PBEsol predicts that a (100)-oriented slab of GaPtMg2Sr (approximately 9 Å thick, with Al on the outermost Ga sites) has a density of states within about 0.2 eV of the Fermi level of 0.546 states/eV per atom.